| Formula | Space group | Functional | Result |
|---|---|---|---|
| Ti3Co4Cu | R-3m, #166 | r2SCAN | atomic volume 12.2 Å³/atom |
| TiAs2O6F2 | P-3m1 | GW (G0W0@r²SCAN) | theoretical min. direct gap 4.814 eV |